Simulation summary

HSE06 gives stannite CdCu2SiTe4 (space group #121) (ε = -3% along [100], all other strain components zero) a nearest-neighbor distance averaged over all atoms of 2.569 angstrom, a shortest Cu–X distance (X in the first shell) of 2.567 angstrom and a longest Cu bond length in the first coordination shell of 2.568 angstrom. rigid-ion Morse (force field) gives ordered Ge0.75Si0.25O2 (space group #10) a volume per atom of 9.1 Å³/atom.